According to MACE-MPA-0+D3(BJ) (machine-learned potential), Al2SiO5 in Pnnm (+3% uniaxial strain along [001]) has an elastic strain energy of 7.834 meV/atom and a σ_uniaxial (tensile > 0) of 7.660 GPa.
According to SevenNet-0 (machine-learned potential), NiPt2Fe in P4/mmm, No. 123 (+2% strain along the [001] axis, no transverse cell relaxation) has an elastic strain energy of 3.636 meV/atom and a σ_uniaxial (tensile > 0) of 4.355 GPa.
According to SevenNet-l3i5 (machine-learned potential), B1 HfN (+1.5% isotropic strain within the (001) plane) has an elastic strain energy of 8.627 meV/atom and a mean in-plane stress (negative in compression) of 7.694 GPa.
According to GGA-PBE, NbP in I41md (+1.5% biaxial strain in the (001) plane) has an elastic strain energy of 7.274 meV/atom and a mean in-plane stress (negative in compression) of 4.961 GPa.